First-principles data

Task: estimate the r2SCAN+rVV10 result for the reaction SiH3CH3(g) → SiH3* + CH3* (dissociative adsorption) at the two atoms of one dimer (bare Ge and bare Ge) on 2×1-reconstructed Ge(001), otherwise Cl-terminated (in-plane supercell area 2.56 nm²) (remark: this method missed its lab check on barriers; a higher saddle may lie on the way).
Answer: activation energy with respect to the adsorbed reactant 1.67 eV, ΔETS with reactants at infinite separation as reference 0.72 eV and barrier for the reverse reaction 2.52 eV

Q: What does ωB97M-V//r2SCAN+rVV10 with a CCSD(T) cluster correction give for the etch step (*N)2(*NH)Si(NH2) + HF(g) + H2O(g) → (*N)(*NH)SiF(NH2) + *NH + H2O(g) (HF breaking the Si-N back bond (to *N), with H2O as the proton's relay) on β-Si3N4(0001) with a NH2 coverage of 6.0 nm⁻² and a NH coverage of 6.0 nm⁻² (1.50 nm² slab cell) (remark: r2SCAN+rVV10 missed its lab check on barriers)?
A: The reaction barrier with respect to the adsorbed reactant is 2.39 eV, the saddle-point energy relative to the separated reactants is 1.11 eV and the backward barrier from the adsorbed product state is 0.92 eV.

Task: estimate the PBE0-D3(BJ) on r2SCAN+rVV10 geometries result for the reaction Si-Si + H2S → Si-SH + H-Si of one molecule with one Si-Si bond in amorphous hydrogenated silicon with 10 at.% hydrogen content (simulated as H12Si108) (at the bond with the lowest TS energy found) (remark: barely checked against measurements; a learned potential made the glass; probably about 0.2 eV too low, to judge by coupled cluster on molecules).
Answer: energy barrier relative to the most stable pre-reaction complex at the bond 0.80 eV

Task: estimate the HSE06-D3(BJ)//r2SCAN+rVV10 result for the reaction O-H* + AlCl3 → O-AlCl2* + HCl (first ligand exchange) on hydroxylated anatase TiO2(001) with 4.7 terminal OH/nm² (in-plane supercell area 1.28 nm²) (remark: r2SCAN+rVV10 missed its lab check on barriers).
Answer: activation energy with respect to the adsorbed reactant 0.94 eV, ΔETS with reactants at infinite separation as reference -1.44 eV and activation energy of the reverse reaction starting from an intermediate 0.68 eV

Task: estimate the RPBE//r2SCAN+rVV10 result for the reaction O-W(NtBu)2(NMe2)* + H → O-W(NtBu)2* + HNMe2 (ligand's removal by a hydrogen atom; following O-H* + W(NtBu)2(NMe2)2 → O-W(NtBu)2(NMe2)* + HNMe2; the grafted W is bonded to one O of the surface) on α-cristobalite SiO2(101) with 4.9 single silanols per nm² (1.63 nm² cell) (remark: not checked against measurements; the surface has already gained unpaired spins).
Answer: ΔE‡ relative to the adsorbed reactants 0.36 eV

Task: estimate the ωB97M-V//r2SCAN+rVV10 result for the reaction H* + H* → H2(g) (recombinative desorption) at two bonded surface atoms (Ga-H and N-H) on otherwise clean GaN(10-10), one Sc in the nearest like top site (not bonded to the site) (in-plane supercell area 1.32 nm²) (remark: r2SCAN+rVV10 missed its lab check on barriers).
Answer: activation energy 2.64 eV and backward barrier from the adsorbed products 0.84 eV

Task: estimate the RPBE//r2SCAN+rVV10 result for the reaction Cl* + H* → HCl(g) (recombinative desorption) at neighbouring atoms of two dimers in one row (Ge-Cl and Ge-H) on otherwise hydrogen-terminated germanium (001)-2×1 surface in which the first atom shares its dimer with one gallium atom (no H bonded to Ga, surface unit cell of 2.56 nm²) (remark: r2SCAN+rVV10 missed its lab check on barriers; no saddle was found).
Answer: activation energy 1.48 eV

Task: estimate the r2SCAN+rVV10 result for the reaction SnH2* → SnH* + H* (decomposition of an adsorbed fragment; the group's H moves to a surface Si atom that is two bonds from its site) bridging the two atoms of one dimer (Si and Si) on otherwise clean Si0.5Ge0.5(001)(2×1) of an unrelaxed epilayer lattice-locked to silicon, −2.0% biaxial strain (in-plane supercell area 2.36 nm²) (remark: this method missed its lab check on barriers; may be too high, as neighbouring dimers tilt alike at a saddle; may include a dimer's change of tilt; one random arrangement of the alloy).
Answer: activation energy 0.46 eV and barrier for the reverse reaction 1.18 eV

Q: What does RPBE//r2SCAN+rVV10 give for the reaction Ga(C2H5)3(g) → Ga(C2H5)2* + C2H5* (dissociative adsorption; Ga(C2H5)2 goes to the Si rest atom and C2H5 to the Si adatom) at an adatom and the nearest rest atom (bare Si and bare Si) on clean Si(111)-(2×2) adatom reconstruction (in-plane supercell area 1.54 nm²) (remark: r2SCAN+rVV10 missed its lab check on barriers)?
A: The activation energy with respect to the adsorbed reactant is 0.08 eV, the ΔETS with reactants at infinite separation as reference is 0.10 eV and the barrier for the reverse reaction is 1.72 eV.

Task: estimate the HSE06-D3(BJ)//r2SCAN+rVV10 result for the reaction AsH2C(CH3)3(g) → AsHC(CH3)3* + H* (dissociative adsorption; AsHC(CH3)3 goes to the In atom and H to the As atom) at a threefold atom at the trench's edge and the dimer atom that it bears (bare In and bare As) on clean InAs(001) with the β2(2×4) reconstruction (in-plane supercell area 2.96 nm²) (remark: r2SCAN+rVV10 missed its lab check on barriers).
Answer: activation energy with respect to the adsorbed reactant 1.18 eV, ΔETS with reactants at infinite separation as reference -0.11 eV and barrier for the reverse reaction 1.08 eV

Q: What does rev-vdW-DF2//r2SCAN+rVV10 give for the reaction AsH3(g) + Cl* → AsH2* + HCl(g) (exchange with a surface group; the molecule's H atom bonds to the surface group's Cl atom, and the rest of the molecule stays on the surface) at a surface In atom on otherwise clean InP(111)A 2×2 surface (next to an H-covered P atom, in-plane cell area 1.80 nm²) (remark: not checked against measurements; the barrier may be largely the molecule's release from another site; the saddle may be that of another motion)?
A: The activation energy with respect to the adsorbed reactant is 1.01 eV, the ΔETS with reactants at infinite separation as reference is 0.56 eV, the backward barrier from the adsorbed products is 0.09 eV and the overall reaction barrier, maximum energy rise from any state to a subsequent state, including product desorption is 1.32 eV.

Task: estimate the HSE06-D3(BJ)//r2SCAN+rVV10 result for the reaction SiH2(g) + NH2* → NH(SiH3)* (insertion in a surface bond) at a surface In atom on otherwise H-covered InN(0001) (H on three top atoms in four, a neighbouring In bears H, 1.30 nm² cell) (remark: not checked against measurements; a higher saddle may lie on the way; the surface rearranged as it relaxed).
Answer: activation energy with respect to the adsorbed reactant 3.53 eV and barrier for the reverse reaction 2.67 eV

Task: estimate the HSE06-D3(BJ)//r2SCAN+rVV10 result for the reaction O-H* + SnMe4 → O-SnMe3* + CH4 (first ligand exchange) on hydroxylated α-Al2O3 (0001) with a bridging OH density of 15.3 nm⁻² (A_cell = 1.37 nm²) (remark: r2SCAN+rVV10 missed its lab check on barriers).
Answer: ΔE‡ relative to the adsorbed reactants 1.89 eV, saddle-point energy relative to the reactant asymptote 1.27 eV, backward activation energy from the adsorbed product complex 2.50 eV and effective barrier with desorption included (largest climb from any state to a later one along the reaction path) 1.89 eV

Task: estimate the RPBE//r2SCAN+rVV10 result for the etch step *ZrF + HF(g) → *ZrF-F + H (on 1 O), where F is shared with Zr (HF splitting its H-F bond; once the site has reacted with 1 HF) on ZrO2(-111) (monoclinic phase, bare surface) (1.33 nm² slab cell) (remark: not checked against measurements; a higher saddle may lie on the way; the saddle covers only a later part of the step).
Answer: transition-state energy relative to the initial state of the path 0.16 eV, saddle-point energy relative to the separated reactants -0.81 eV and overall barrier (largest rise from any state to a later one) 0.19 eV

Q: What does HSE06-D3(BJ)//r2SCAN+rVV10 give for the ligand transfer F* + SiBr4 → Br* + SiFBr3, which hands Br to a top Li atom (originally bonded to 5 F) on (100) LiF (1.18 nm² slab cell) (remark: r2SCAN+rVV10 missed its lab check on barriers; the saddle may be that of another motion)?
A: The reaction barrier with respect to the adsorbed reactant is 0.85 eV, the saddle-point energy relative to the separated reactants is 0.06 eV, the backward barrier from the adsorbed product state is 1.17 eV and the overall activation energy with desorption included, taken as the largest climb from any state to a later one is 0.85 eV.

Q: What does RPBE//r2SCAN+rVV10 give for the reaction N-H* + Ga(NMe2)3 → N-Ga(NMe2)2* + HNMe2 (first ligand exchange) on GaN(10-10) with NH2 on every surface Ga and H on every surface N, one per atom (in-plane supercell area 0.99 nm²) (remark: r2SCAN+rVV10 missed its lab check on barriers)?
A: The activation energy with respect to the adsorbed reactant is 0.98 eV, the ΔETS with reactants at infinite separation as reference is 1.59 eV and the backward barrier from the adsorbed products is 0.46 eV.

Task: estimate the r2SCAN+rVV10 result for the reaction O-H* + TaCl5 → O-TaCl4* + HCl (first ligand exchange) on hydroxylated hexagonal La2O3(0001) (10.0 OH nm⁻²) (in-plane supercell area 1.20 nm²) (remark: this method missed its lab check on barriers; a higher saddle may lie on the way; other bonds change too; the saddle covers only a later part of the step; the saddle may be that of another motion).
Answer: activation energy with respect to the adsorbed reactant 1.60 eV and overall reaction barrier, maximum energy rise from any state to a subsequent state, including product desorption 1.88 eV

Q: What does RPBE//r2SCAN+rVV10 give for the reaction BH3(g) → BH2* + H* (dissociative adsorption; BH2 goes to the Ge atom and H to the Sn atom) at neighbouring atoms of two dimers in one row (bare Ge and bare Sn) on clean germanium (001) surface with a 2×1 reconstruction (in-plane supercell area 2.56 nm²) (remark: r2SCAN+rVV10 missed its lab check on barriers)?
A: The activation energy with respect to the adsorbed reactant is 0.90 eV and the ΔETS with reactants at infinite separation as reference is 0.03 eV.

Q: What does r2SCAN on r2SCAN+rVV10 geometries give for the reaction Ti-O + NH3 → Ti-NH2 + H-O of one molecule with one Ti-O bond in SrTiO3 with an amorphous structure (single site picked for low TS energy, d(Ti–O) = 1.77 Å, attacked Ti coordination 5 O, leaving O coordination 1 Ti + 3 Sr, angles to the bond at that O = 91°, 100°, 147°) (remark: barely checked against measurements; a learned potential made the glass; other bonds change too; probably about 0.2 eV too low, to judge by coupled cluster on molecules; the search is unsure in glasses with a metal; includes the molecule's move from another atom, where it may react more easily; the attacked bond doesn't fully break)?
A: The energy barrier relative to the most stable pre-reaction complex at the bond is 0.31 eV.

Q: What does ωB97M-V//r2SCAN+rVV10 give for the ligand transfer F* + CH3COOH → CH3COO* + HF, which hands CH3COO to a top Zr atom (originally bonded to 6 F) on ZrF4 (β polymorph), (100) surface (1.54 nm² slab cell) (remark: r2SCAN+rVV10 missed its lab check on barriers; a lower path may exist)?
A: The reaction barrier with respect to the adsorbed reactant is 1.11 eV, the saddle-point energy relative to the separated reactants is -0.65 eV and the backward barrier from the adsorbed product state is 0.20 eV.

Task: estimate the RPBE//r2SCAN+rVV10 result for the reaction NMe2* → NMe* + CH3* (ligand's decomposition on a metal; following HNMe2 → NMe2* + H) on bare Cu(111) (0.88 nm² cell) (remark: not checked against measurements).
Answer: activation energy 1.79 eV and barrier for the reverse reaction 1.29 eV

Task: estimate the r2SCAN+rVV10 result for the reaction Sn-O + CH3OH → Sn-OCH3 + H-O of one molecule with one Sn-O bond in amorphous SnO2 (at one 2.09 Å bond picked for a low product, with the attacked Sn bonded to 6 O, and the leaving O to 3 Sn at angles of 106° and 124° to the bond) (remark: barely checked against measurements; a learned potential made the glass; other bonds change too; probably about 0.2 eV too low, to judge by coupled cluster on molecules; the search is unsure in glasses with a metal; includes the molecule's move from another atom, where it may react more easily; a higher saddle may lie on the way).
Answer: energy barrier relative to the most stable pre-reaction complex at the bond 1.13 eV

Task: estimate the rev-vdW-DF2//r2SCAN+rVV10 result for the reaction O-H* + GaMe2(OiPr) → O-GaMe(OiPr)* + CH4 (first ligand exchange) on hydroxyl-terminated β-Ga2O3(010), 5.8 terminal OH and 5.8 bridging OH per nm² (in-plane supercell area 1.37 nm²) (remark: r2SCAN+rVV10 missed its lab check on barriers; a higher saddle may lie on the way; other bonds change too).
Answer: activation energy with respect to the adsorbed reactant 1.39 eV, ΔETS with reactants at infinite separation as reference -0.23 eV, backward barrier from the adsorbed products 1.97 eV and overall reaction barrier, maximum energy rise from any state to a subsequent state, including product desorption 1.39 eV

Q: What does rev-vdW-DF2//r2SCAN+rVV10 give for the etch step (*N)(*O)2Si(NH2) + H2O(g) → (*N)(*O)2Si(OH) + NH3(g) (H2O replacing NH2) on amorphous Si2N2O with 1.7 NH2, 3.4 OH and 3.4 NH per nm² (at the Si that starts bonded to O at 1.63, O at 1.64, N at 1.71 and N at 1.72 Å, whose 1.71 Å bond breaks, 1.18 nm² cell) (remark: r2SCAN+rVV10 missed its lab check on barriers; its edge-sharing tetrahedra may be unusually reactive; one patch of a glass that a learned potential made; one site of one small amorphous model; the surface is metastable, as it has a lower form)?
A: The reaction barrier measured from the adsorbed initial state is 1.23 eV, the saddle-point energy relative to the separated-reactant asymptote is 0.41 eV and the backward barrier from the surface-bound products is 1.28 eV.